{"formula": "Ra2MgCaSe4", "sg": "P2/m", "xc": "r2SCAN", "average Ra-site bond length (6 nearest neighbors) [angstrom]": 3.335}